DFT results

## N<sub>2</sub> adsorbed on Ru(0001) already carrying 2.0 CH<sub>2</sub>CHCHCH<sub>2</sub> adsorbates per square nanometre, 1.02 nm² cell
optB88-vdW//rev-vdW-DF2 results
remark: the same calculation in rev-vdW-DF2 missed its lab check on clean surfaces
ΔE<sub>ads</sub> (negative for stable adsorption): -0.91 eV
change in adsorption energy relative to the clean surface (positive = weaker binding): -0.17 eV

## chd* → cyclo[CH<sub>2</sub>CHCHCHCHCH]* + H* over iridium (111) precovered with 2.9 CH<sub>2</sub>CHCH<sub>2</sub> adsorbates per nm², 1.03 nm² cell, chd: 1,3-cyclohexadiene
harmonic transition-state theory on RPBE//rev-vdW-DF2 results
remark: the layer rearranges into a higher form than its reference, and a lower one may exist; may be too fast, as any rise to the separated fragments isn't counted; the reactant is unbound in this method, so this means little
200 °C forward rate constant, log10(k/s⁻¹): 5.7
300 °C forward rate constant, log10(k/s⁻¹): 7.0
400 °C forward rate constant, log10(k/s⁻¹): 7.9

## bare W(110), band of the antisymmetric C-H stretch of CH2 bonded to C and Ru (2 modes per cell) at the reacting site after the step Ru(dmbd)(CO)3 → Ru(dmbd)(CO)2* + CO* (dmbd = 2,3-dimethylbutadiene), 1.1 nm² cell
r2SCAN+rVV10 results
remark: such values missed their lab check in r2SCAN+rVV10; the product may have lower forms
min. harmonic freq. in the band: 3201 cm⁻¹
harmonic wavenumber of the highest mode in the band: 3205 cm⁻¹

## α-cristobalite SiO2(101) with 4.9 single silanols per nm², band of the Ru-C stretch of CH bonded to two C and Ru (2 modes per cell) at the reacting site before the step O-Ru(EtCp)* + N2H4 → O-Ru(NHNH2)* + EtCpH (earlier: Ru(EtCp)(dmpd) binds at O-H and loses dmpd as Hdmpd; dmpd = 2,4-dimethylpentadienyl), 1.6 nm² cell
r2SCAN+rVV10 results
bond length averaged over the stretching bonds: 2.104 Å
longitudinal Cartesian force constant between the bonded atoms: 9.1 eV/Å²

## gaseous CuOI
r2SCAN-D4//ωB97X-D3(BJ) results
remark: the singlet is spin-contaminated, so the true gap may be twice this
E<sub>S</sub> − E<sub>T</sub>: 35.7 kJ mol⁻¹

## 4H-carborundum, Be<sub>Si</sub>-Cl<sub>C</sub> complex, 4H polytype, charge 0, spin 1/2, on the hexagonal site of C and the quasi-cubic site of Si, about C1 symmetry, nucleus: C with 4 Si at 1.83 to 1.90 Å, 1.83 Å from the atom with the most spin, the lower in isotropic coupling's size of 2 such
HSE06 results
smallest-magnitude principal component of the carbon-13 HFC tensor: 20.4 MHz
principal ¹³C hyperfine coupling constant of intermediate magnitude: 20.6 MHz
largest-magnitude principal component of the carbon-13 HFC tensor: 27.5 MHz
core contribution to A<sub>iso</sub>(¹³C): -0.75 MHz

## interstitial Co in amorphous Si<sub>4</sub>O<sub>5</sub>N<sub>2</sub>, charge +1, mean over cells
DD-PBE0 on r2SCAN geometries results
remark: not checked against measurements; a learned potential made the glass
E<sub>m</sub> for migration 10 Å away from the lowest-energy site: 1.51 eV

## perfect crystal of fcc Cu, pulled normal to (221) at 0 K with the lateral lattice held and no shear, in its smallest cell, which allows no slip, tension positive
r2SCAN results
normal component of stress at 0% extension: 0.1 GPa
normal component of stress at 3% extension: 6.7 GPa
normal component of stress at 6% extension: 12.1 GPa
normal component of stress at 9% extension: 16.3 GPa
normal component of stress at 12% extension: 19.3 GPa
normal component of stress at 15% extension: 21.3 GPa

## amorphous GeS2, reaction Ge-S + HCl → Ge-Cl + H-S of one molecule with one Ge-S bond, at one 2.34 Å bond picked for a low transition state, with the attacked Ge bonded to 2 S, and the leaving S to 2 Ge at an angle of 83° to the bond
r2SCAN on r2SCAN+rVV10 geometries results
remark: barely checked against measurements; a learned potential made the glass; probably about 0.2 eV too low, to judge by coupled cluster on molecules
reaction barrier measured from the free molecule and the empty glass: 0.38 eV
activation energy relative to the molecule's lowest-energy state next to the bond: 0.19 eV

## non-crystalline In-Ga oxide of metal composition In:Ga = 1:2, In atom (bonded to 6 O; 3.08 Å from the defect) at interstitial H (charge -1; as a hydroxyl; nearest metals Ga at 2.4 Å, Ga at 2.4 Å, Ga at 2.5 Å, In at 2.6 Å and Ga at 3.1 Å)
LAK on r2SCAN geometries results
remark: such values missed their lab check, which had only other elements; a learned potential made the glass; metals trap two of the electrons, and in HSE06 such forms are almost never as stable as charge +1; includes a lasting rearrangement of the glass; the sign means little, as η is near 1
¹¹⁵In NQCC (C_Q): 232 MHz

## gallium monoarsenide (space group F-43m), periodically ordered alloy containing 1 Te_As per 8 As lattice sites, neutral Ga8As7Te cell of symmetry F-43m, in tension along [111], other stresses relaxed
r2SCAN results
lateral strain normal to both the tensile axis and [1-10] at 1% elongation: -0.4 %
lateral strain normal to both the tensile axis and [1-10] at 2.5% elongation: -0.7 %
lateral strain normal to both the tensile axis and [1-10] at 5% elongation: -1.2 %
lateral strain normal to both the tensile axis and [1-10] at 7.5% elongation: -1.5 %
lateral strain normal to both the tensile axis and [1-10] at 10% elongation: -1.8 %
lateral strain normal to both the tensile axis and [1-10] at 12.5% elongation: -2.1 %

## a shorted capacitor of tetragonal (P42/nmc) ZrO2 (100) between O-ended RuO2(100) electrodes, 8 cation planes thick, clamped to the polar phase's lattice, pseudocubic indices, fourfold axis in the plane along the polar phase's long axis, rutile RuO2 strained to fit the film, single domain
LDA on r2SCAN+rVV10 geometries results
remark: not checked against measurements; an electrode reconstructed; an interface reacted; an electrode reconstructed in the reference capacitor; the film didn't stay polar in the reference capacitor
energy relative to the same capacitor with a film that started polar: -11 meV per formula unit

## hafnium dioxide (space group Pca2<sub>1</sub>), Ta<sub>Hf</sub>-Zr<sub>Hf</sub> complex, charge -1, spin 1, about C1 symmetry, nucleus: O with 1 Hf at 2.01 Å, 1 Zr at 2.08 Å and 1 Ta at 2.16 Å, 2.16 Å from the atom with the most spin
HSE06 results
remark: the electron may be partly the host's own
¹⁷O principal hyperfine coupling constant (smallest in magnitude): -0.90 MHz
¹⁷O A-tensor eigenvalue of intermediate magnitude: 0.99 MHz
oxygen-17 hyperfine interaction tensor eigenvalue farthest from zero: 4.32 MHz
core-polarisation term of the isotropic ¹⁷O HFCC: 0.41 MHz

## the product complex of the gas-phase ligand exchange InF3 + SnCl4 → InClF2 + SnCl3F, singlet
r2SCAN-D4//ωB97X-D3(BJ) results
remark: not checked against measurements
relative enthalpy ΔH at 298 K (isolated reactants taken as zero): -150.5 kJ mol⁻¹

## α-Al<sub>2</sub>O<sub>3</sub>(0001) fluorinated to 5.1 terminal F and 5.1 bridging F per nm², etch step *AlF2 + *O + HF(g) + HF(g) → *AlF2-F + *O-H + HF(g) (HF splitting its H-F bond over AlF2 and O, with a second HF as the proton's relay), 1.37 nm² cell
r2SCAN+rVV10 results
remark: not checked against measurements; a better way to the gas may need less; other bonds change too; the product isn't quite the equation's
E<sub>des</sub> of the gaseous product: 0.66 eV

## wurtzite AlN (space group P63mc), Sr on Al's site, net spin 1 μB at charge 0 and 0 μB at charge -1
DD-r2SCAN results
remark: from an extrapolated curve; such barriers missed their lab check, and real ones can be far lower
classical thermal barrier for hole capture from the 1D configuration-coordinate model, starting charge state -1: 0.33 eV